Computed values

formula  symmetry  case  method  result
orthorhombic SrYAgSSe2  Cmcm, No. 63  -  PET-OMat-S+D3(BJ) (machine-learned potential)  bulk modulus 55 GPa
orthorhombic TiRuGe  Pnma, No. 62  -  DFT (r2SCAN)  density of states within about 0.4 eV of the Fermi level 0.458 states/eV per atom
tetragonal Hf4CuZn3  P4/mmm, No. 123  neutral Cu_Hf defect (14-fold site), 32-site supercell  vdW-DF2  density of states within about 0.4 eV of the Fermi level 0.726 states/eV per atom
tetragonal La2Ag3InAl4  P-4m2, No. 115  neutral Ag_La defect, 30-site supercell  TM  density of states within about 0.4 eV of the Fermi level 0.438 states/eV per atom